First-principles data

In20Nb7Zr (#38); DFT-r2SCAN; magnetization M 0.00 μB per atom